When CsPt2Al2 (space group R-3m) is calculated with r2SCAN+rVV10, the calculated band gap Eg is 0.00 eV. When Ba3BiO5 (space group Cm) is calculated with G₀W₀@r2SCAN (with r2SCAN's spin-orbit coupling added), the calculated smallest direct gap from G0W0 with spin-orbit coupling is 3.62 eV and the smallest vertical gap minus band gap by single-shot GW including spin-orbit effects is 0.31 eV.